First-principles data

With r2SCAN ΔSCF on r2SCAN+rVV10 geometries, we obtain for a surface Co atom (bonded to H and 9 Co; level with the adsorbate-free surface's top heavy atom; one of 6 alike) beside reacted AsH3 (split into As (on Co) and 3 × H (on Co)) on pristine cobalt (0001) substrate (coverage 1.19 per nm²) (remark: its lab check passed, but had no case like this; its calibration, in a metal, may not carry over; other products may be lower; about the mean of a spin-split line) a Co 2p3/2 binding energy (referenced to the Fermi level, calibrated to one measured line) of 778.38 eV.
With r2SCAN ΔSCF on r2SCAN+rVV10 geometries, we obtain for a surface Co atom (bonded to 7 Si, and to N of the adsorbate; 0.2 Å below the adsorbate-free surface's top heavy atom) beside intact adsorbed N2 on bare CoSi2(111), ending in a Si-Co-Si trilayer (coverage 0.91 per nm²) (remark: its lab check passed, but had no case like this; its calibration, in a metal, may not carry over) a Co 2p3/2 binding energy (referenced to the Fermi level, calibrated to one measured line) of 778.65 eV.